Ba2IrO4 (I41/acd), (103) surface, ending in BaO2 over Ir
functional: r²SCAN
work function: 3.20 eV

Ba3Au4Ga4 (Immm), (100) surface, ending in Ba3Au4Ga4 over Ba3Au4Ga4
functional: r²SCAN
work function: 3.16 eV

hexagonal Ba3YIr2O9 (P6_3/mmc), (10-11)-oriented surface, top layer BaO, then Y and Ba2O6
functional: r²SCAN
work function: 2.12 eV

TmNiBi (F-43m), (110) surface, ending in TmNiBi over TmNiBi
functional: r²SCAN
work function: 3.56 eV

hexagonal MnRuAs (P-62m), (10-10)-oriented surface, top layer Mn, then As
functional: r²SCAN
work function: 4.23 eV

PrIrIn5 (P4/mmm), (112) surface, ending in 2 In over PrIrIn
functional: r²SCAN
work function: 4.15 eV

orthorhombic LaRh3Si2 (Imma), (101)-oriented surface, top layer 2 Si, then LaRh2
functional: r²SCAN
work function: 4.13 eV

tetragonal KV4O8 (I4/m), (110)-oriented surface, top layer a half-occupied layer of K, then O
functional: r²SCAN
work function: 3.30 eV

CrSnO4 (P21/c), (11-1) surface, ending in O over O and Cr2Sn2O4
functional: r²SCAN
work function: 5.92 eV

tetragonal UNi2B2C (I4/mmm), (001)-oriented surface, top layer B, then 2 Ni
functional: r²SCAN
work function: 5.64 eV

C15 NbCo2 (Fd-3m), (110)-oriented surface, top layer a half-occupied layer of Co, then NbCo
functional: r²SCAN
work function: 4.29 eV

tetragonal Ga2Se3 (I4_1md), (101)-oriented surface, top layer a half-occupied layer of Ga, then 3 Se
functional: r2SCAN+rVV10
work function: 4.76 eV

Ni3Pt (P4/mmm), (001) surface, ending in Ni over Ni and Ni
functional: r²SCAN
work function: 4.79 eV

orthorhombic Mo2N (Pbcn), (100)-oriented surface, top layer N, then 2 Mo
functional: r²SCAN
work function: 5.41 eV
measured: Mo2N (phase not stated): work function 5.33 eV

cubic ZrRuIrGa (F-43m), (111)-oriented surface, top layer Ru, then Ga
functional: r²SCAN
work function: 4.47 eV

C15 ScIr2, (111)-oriented surface, top layer Sc, then Ir
functional: r²SCAN
work function: 4.08 eV

Sc2Cr4Si5 (Ibam), (110) surface, ending in Cr over Sc
functional: r²SCAN
work function: 3.55 eV

monoclinic MnV5O12 (C2), (001)-oriented surface, top layer O, then O and O
functional: r²SCAN
work function: 6.51 eV

Nb2Ru3Ge2 (R3m), (10-14) surface, ending in half a plane of Ru over NbGe
functional: r²SCAN
work function: 3.84 eV

Y3MgRuIr2Zn2 (Amm2), (031) surface, ending in half a plane of Zn over MgZn
functional: r²SCAN
work function: 4.04 eV

CuAu-type NbIr, (001)-oriented surface, top layer Ir, then Nb
functional: r²SCAN
work function: 4.59 eV

orthorhombic ZrMnIr (Imma), (001)-oriented surface, top layer Zr, then 2 Ir and Zr
functional: r²SCAN
work function: 3.54 eV

rhombohedral Ba4Mn3ScO12 (R-3m), (01-12)-oriented surface, top layer BaO, then Ba
functional: r²SCAN
work function: 4.37 eV

trigonal Ta6CN2 (P-31m), (0001)-oriented surface, top layer 3 Ta, then C
functional: r²SCAN
work function: 4.78 eV

rhombohedral Ba4Sr8Ca (R-3m), (0001)-oriented surface, top layer Ba, then Sr, Sr, Sr, Ba and Sr
functional: r²SCAN
work function: 2.22 eV

La6Bi5Te (C2/m), (010) surface, ending in La2BiTe over La2Bi2
functional: r2SCAN+rVV10
work function: 3.03 eV

CsCl-type IrGa (Pm-3m), (111)-oriented surface, top layer Ir, then Ga
functional: r²SCAN
work function: 4.85 eV

FeCr2S4 (C2/m), (100) surface, ending in half a plane of Fe over 2 S
functional: r²SCAN
work function: 3.91 eV

orthorhombic HfFeP (Pnma), (100)-oriented surface, top layer Hf, then Hf
functional: r²SCAN
work function: 3.78 eV

tetragonal Sc3Mg2 (P4/mmm), (100)-oriented surface, top layer 5 Sc, then ScMg4
functional: r²SCAN
work function: 3.07 eV

hexagonal YPdIn (P-62m), (11-20)-oriented surface, top layer Y, then 3 Pd
functional: r²SCAN
work function: 3.71 eV

orthorhombic ScPtGe (Pnma), (100)-oriented surface, top layer 2 Sc, then PtGe
functional: r²SCAN
work function: 2.91 eV